Compound  Space group  System  Functional  Result
orthorhombic Ca2ScAlS5  Cmc2_1  300 K  r²SCAN  frequency below which heat is carried (50%) 74 cm-1; frequency below which heat is carried (90%) 223 cm-1
rhombohedral BaCo2(AsO4)2  R-3  300 K  r2SCAN+U  median free path (heat carriers) 14 nm; median speed (heat carriers) 2.4 km/s; median lifetime (heat carriers) 6.3 ps